- disilicon dinitride oxide (Si2ON2) [Cmc21], K interstitial, under the most favourable growth conditions for the dopant, Δμ_K = -0.65 eV relative to the elemental phase: r2SCAN with HSE06 band edges (remark: a lower state may be missing; not checked against measurements) defect formation energy of the +1 charge state for E_F at the valence band edge -2.52 eV, ΔH_f (E_F = E_VBM + E_g/2) 0.78 eV
- ordered Hf0.5Zr0.5O2 [P-1], N atom occupying an O lattice site, ordered alloy, Wyckoff 2i, site environment 1 Hf + 2 Zr + 1 O, d_avg = 2.20 Å, optimal growth for incorporation on this site, Δμ(N) = -1.03 eV and Δμ(O) = -4.13 eV vs. the pure elements: r2SCAN with HSE06 band edges (remark: not checked against measurements) defect formation energy of the +3 charge state for E_F at the valence band edge -2.15 eV, defect formation energy of the +2 charge state for E_F at the valence band edge -0.96 eV, defect formation energy of the +1 charge state for E_F at the valence band edge 0.79 eV, defect formation energy of the 0 charge state for E_F at the valence band edge 2.42 eV, defect formation energy of the -1 charge state for E_F at the valence band edge 4.47 eV, ΔH_f (E_F = E_VBM + E_g/2) 1.78 eV
- FeSi-type ruthenium monosilicide [P213], O interstitial, under the most favourable growth conditions for the dopant, Δμ_O = -3.87 eV relative to the elemental phase: r2SCAN with HSE06 band edges (remark: an unsure finite-size correction; a lower state may be missing; not checked against measurements) defect formation energy of the 0 charge state for E_F at the valence band edge 4.68 eV, ΔH_f (E_F = E_VBM + E_g/2) 4.68 eV
- CuAu-ordered GaAlAs2 [P-4m2], B on Ga's site, an ordered alloy, in the growth that favours it most, with chemical potentials relative to the elements of -0.24 eV for B and -0.9 eV for Ga: r2SCAN with HSE06 band edges (remark: not checked against measurements) defect formation energy of the 0 charge state for E_F at the valence band edge 1.14 eV, ΔH_f (E_F = E_VBM + E_g/2) 1.14 eV
- rhombohedral bismuth telluride [R-3m], Cr interstitial, under the most favourable growth conditions for the dopant, Δμ_Cr = -0.48 eV relative to the elemental phase: r2SCAN+rVV10 with HSE06 band edges (remark: a lower state may be missing; not checked against measurements) defect formation energy of the +3 charge state for E_F at the valence band edge -0.20 eV, defect formation energy of the +2 charge state for E_F at the valence band edge -0.04 eV, defect formation energy of the +1 charge state for E_F at the valence band edge 0.40 eV, ΔH_f (E_F = E_VBM + E_g/2) 0.81 eV
- 3C-SiC [F-43m], Li on Si's site, in the growth that favours it most, with chemical potentials relative to the elements of -0.17 eV for Li and -0.58 eV for Si: r2SCAN with HSE06 band edges (remark: not checked against measurements) defect formation energy of the 0 charge state for E_F at the valence band edge 5.08 eV, defect formation energy of the -1 charge state for E_F at the valence band edge 6.49 eV, defect formation energy of the -2 charge state for E_F at the valence band edge 8.37 eV, ΔH_f (E_F = E_VBM + E_g/2) 5.08 eV
- molybdenite (molybdenum disulphide) [P63/mmc], Gd atom occupying a Mo lattice site, under the most favourable growth conditions for the dopant, Δμ_Gd = -6.14 eV and Δμ_Mo = -2.97 eV relative to the elemental phases: r2SCAN+rVV10 with HSE06 band edges (remark: the defect may not keep this charge in a larger cell; the guest's 4f shell is frozen; not checked against measurements) defect formation energy of the +1 charge state for E_F at the valence band edge 5.00 eV
- β-molybdenum disilicide, Li interstitial, under the most favourable growth conditions for the dopant, Δμ_Li = -0.2 eV relative to the elemental phase: r2SCAN with HSE06 band edges (remark: an unsure finite-size correction; a lower state may be missing; not checked against measurements) defect formation energy of the +1 charge state for E_F at the valence band edge 4.23 eV, ΔH_f (E_F = E_VBM + E_g/2) 4.50 eV
- arsenic selenide (As2Se3) [C2/m], Cl interstitial, under the most favourable growth conditions for the dopant, Δμ_Cl = -1.2 eV relative to the elemental phase: r2SCAN+rVV10 with HSE06 band edges (remark: a lower state may be missing; not converged with the cell's size; not checked against measurements) defect formation energy of the +1 charge state for E_F at the valence band edge 1.57 eV, defect formation energy of the -1 charge state for E_F at the valence band edge 2.66 eV, ΔH_f (E_F = E_VBM + E_g/2) 2.10 eV
- tungsten(VI) oxide (WO3) [P21/c], Ru atom occupying a W lattice site, under the most favourable growth conditions for the dopant, Δμ_Ru = -1.39 eV and Δμ_W = -5.96 eV relative to the elemental phases: r2SCAN with HSE06 band edges (remark: a lower state may be missing; not checked against measurements) defect formation energy of the -3 charge state for E_F at the valence band edge 8.69 eV, defect formation energy of the -4 charge state for E_F at the valence band edge 11.44 eV
- zinc-blende cadmium sulphide, C interstitial, under the most favourable growth conditions for the dopant, Δμ_C = 0 eV relative to the elemental phase: r2SCAN with HSE06 band edges (remark: a lower state may be missing; not checked against measurements) defect formation energy of the +2 charge state for E_F at the valence band edge 2.94 eV, defect formation energy of the +1 charge state for E_F at the valence band edge 3.60 eV, defect formation energy of the 0 charge state for E_F at the valence band edge 5.09 eV, defect formation energy of the -1 charge state for E_F at the valence band edge 7.56 eV, ΔH_f (E_F = E_VBM + E_g/2) 4.66 eV
- α-molybdenum ditelluride, Al atom occupying a Mo lattice site, Δμ_i = 0 for all elements, relative to the elemental phases: hybrid DFT (HSE06) (remark: not converged with the cell's size; a hybrid suits this metal reservoir poorly; not checked against measurements) defect formation energy of the +1 charge state for E_F at the valence band edge 2.00 eV
- monoclinic zirconium dioxide [P21/c], Mo interstitial, Δμ_i = 0 for all elements, relative to the elemental phases: hybrid DFT (HSE06) (remark: a lower state may be missing; a hybrid suits this metal reservoir poorly; not checked against measurements) defect formation energy of the +1 charge state for E_F at the valence band edge 1.00 eV, defect formation energy of the 0 charge state for E_F at the valence band edge 5.25 eV
- h-BN [P63/mmc], Y on B's site, in the growth that favours it most, with chemical potentials relative to the elements of -1.69 eV for Y and -0.42 eV for B: r2SCAN+rVV10 with HSE06 band edges (remark: not converged with the cell's size; not checked against measurements) defect formation energy of the 0 charge state for E_F at the valence band edge 4.57 eV, defect formation energy of the -1 charge state for E_F at the valence band edge 9.60 eV, defect formation energy of the -2 charge state for E_F at the valence band edge 15.52 eV, ΔH_f (E_F = E_VBM + E_g/2) 4.57 eV
- cubic indium(III) oxide, Mn atom occupying an In lattice site, Wyckoff position 24d, 6-fold coordinated by O, mean distance 2.19 Å, chemical potentials at the lowest formation energy: Δμ(Mn) = -2.98 eV, Δμ(In) = -2.22 eV (referenced to the elements): r2SCAN with HSE06 band edges (remark: a lower state may be missing; the defect may not keep this charge in a larger cell; an unsure finite-size correction; not checked against measurements) defect formation energy of the +4 charge state for E_F at the valence band edge -1.41 eV
- cubic aluminum antimonide, Ga atom occupying an Al lattice site, under the most favourable growth conditions for the dopant, Δμ_Ga = -0.41 eV and Δμ_Al = -0.48 eV relative to the elemental phases: r2SCAN+rVV10 with HSE06 band edges (remark: not checked against measurements) defect formation energy of the 0 charge state for E_F at the valence band edge 0.02 eV, defect formation energy of the -2 charge state for E_F at the valence band edge 4.20 eV, ΔH_f (E_F = E_VBM + E_g/2) 0.02 eV